Computed values

Formula	Space group	Functional	Mean free path of electrons at 300 K in r2SCAN [nm]
Y3NiGa5	P-62m	phonons alone in r²SCAN, at 300 K	9.2
Sc3AsS2	Immm	phonons alone in r²SCAN, at 300 K	5.4
LiScSn2	P4/mmm	phonons alone in r²SCAN, at 300 K	7.2
Ag3In	P63/mmc	phonons alone in r²SCAN, at 300 K	15.7
Mg2Ni2Ga3Al	Cm	phonons alone in r²SCAN, at 300 K	11.9
Ni3InSnS2	R-3m	phonons alone in r²SCAN, at 300 K	7.2
TiNbAl	P63/mmc	phonons alone in r²SCAN, at 300 K	8.2
BaSrPt2C6	P6mm	phonons alone in r²SCAN, at 300 K	34.1
ordered YIn0.5Al0.5	Fm-3m	phonons alone in r²SCAN, at 300 K	8.9
CaPtH2	P4/mmm	phonons alone in r²SCAN, at 300 K	15.0
D03 LaMg3	-	phonons alone in r²SCAN, at 300 K	9.0
YMgHg2	Fm-3m	phonons alone in r²SCAN, at 300 K	13.9
CaAg10P2	I4/mmm	phonons alone in r²SCAN, at 300 K	17.3
L12 TiPd3	Pm-3m	phonons alone in r²SCAN, at 300 K	38.5
KZr3C2O2	R-3m	phonons alone in r²SCAN, at 300 K	13.7
211 MAX phase Ta2AlC	-	phonons alone in r²SCAN, at 300 K	10.9
Mg2In	P-62m	phonons alone in r²SCAN, at 300 K	11.6
ScCo2Si2	I4/mmm	phonons alone in r²SCAN, at 300 K	11.1
KRhAs	P4/nmm	phonons alone in r²SCAN, at 300 K	7.5
AcTiSi3	P63/mmc	phonons alone in r²SCAN, at 300 K	12.5
ReAl	P4/nmm	phonons alone in r²SCAN, at 300 K	14.6
Zr2TcOs	Fm-3m	phonons alone in r²SCAN, at 300 K	23.2
LaPtPb	P-62m	phonons alone in r²SCAN, at 300 K	6.1
MgRh4Al3	I4/mmm	phonons alone in r²SCAN, at 300 K	73.6